HSE06 run on orthorhombic PtCd3 (space group Pmmm, No. 47), in the PtAu3 lattice finished: computed band gap = 0.00 eV
PBEsol run on ZnSc4C2S (space group P-6m2) finished: computed band gap = 0.00 eV
DSH+SOC run on Ba3Sb2O8 (space group R-3m), on the lattice of Ba3As2O8 finished: computed band gap = 6.38 eV
HSE06 run on tetragonal K5RbOTe2 (space group I4mm, No. 107) finished: computed band gap = 2.11 eV